DFT results

Compound	Symmetry	Case	Theory	Remark	Result
Rh-Co-Zn-Ga compound RhCoZnGa	F-43m	Pb<sub>Ga</sub> defect, 1 in every 8 substituted	GGA-PBEsol	-	DOS near E<sub>F</sub> (about ±0.4 eV) 0.571 states/eV per atom
Zn3STe2	Imm2	(100) surface, 12.4 Å film	BEEF-vdW	doubtful: it includes the strain energy of another functional's geometry	surface energy σ 0.28 J/m²